1. tetragonal CsCuC2 [P4/mmm, tetragonal]: AFQMC cohesive energy 4.664 eV/atom
2. ZrPt2Se6 [P-3m1], at 8 GPa: r2SCAN+D3(BJ) volume 19.7 Å³/atom
3. orthorhombic Sc2YN3 [Cmcm, orthorhombic]: LDA (remark: doubtful: it includes the strain energy of another functional's geometry) energy of formation -2.17 eV/atom
4. hexagonal NbTe [P-6m2, hexagonal]: OFR2 volume 21.2 Å³/atom
5. monoclinic NaAgO2 [C2/c, monoclinic]: HSE06 calculated smallest direct gap 3.317 eV
6. rhombohedral SiSb2S4 [R-3m, rhombohedral]: r2SCAN+rVV10 energy of formation -0.20 eV/atom
7. AgGaO2 [I-42d]: PBEsol density of states within about 0.2 eV of the Fermi level 0.269 states/eV per atom
8. Ba2PdCu [R3m]: PBEsol elastic constant C13 6.96 GPa, elastic constant C33 22.65 GPa, elastic constant C44 3.15 GPa, Drude plasma energy (mean over directions) 3.351 eV, Drude plasma energy (in the basal plane) 3.463 eV, Drude plasma energy (along c) 3.116 eV
9. triclinic CsBr3 [P-1, triclinic]: B1WC calculated smallest direct gap 2.762 eV
10. hexagonal VPtSi [P63/mmc, hexagonal]: HSE06 net moment 0.85 μB/atom
11. cubic V6RhSi [Pm-3, cubic]: HSE06 density of states within about 0.2 eV of the Fermi level 0.740 states/eV per atom, shear modulus (Hill average) 100.6 GPa, Young's modulus (Hill average) 263.5 GPa, elastic constant C11 409.6 GPa, elastic constant C12 142.1 GPa, elastic constant C44 82.99 GPa
12. Nb2Ru [P-3m1]: MACE-MPA-0 (machine-learned potential) elastic constant C44 84.61 GPa, Poisson's ratio (Hill average) 0.356, longitudinal speed of sound in a polycrystal 5.853 km/s, transverse speed of sound in a polycrystal 2.771 km/s, elastic Debye temperature 363.9 K